Computed values

crystal, symmetry, theory, result, lab value
K₂BaSnTe₄, "I4̄2m, No. 121", DD-r2SCANH with spin-orbit coupling, calculated electronic band gap 1.9 eV, -
Hf₄C₂N (311̄), "C2/m, No. 12", r2SCAN, vacuum work function 4.1 eV, -
Sc4Mn4Si7, I4/mmm, r2SCAN, density 4.41 g/cm^3; energy relative to competing phases 16 meV atom⁻¹; cohesive energy Ec 4.73 eV atom⁻¹; total DOS at the Fermi energy 0.36 per eV per atom, "density 4.44 g/cm³ (Zr4Co4Ge7 type, X-ray density, X-ray diffraction)"
Nb4W3, R-3m, r2SCAN, ΔHf 0.0 eV atom⁻¹, -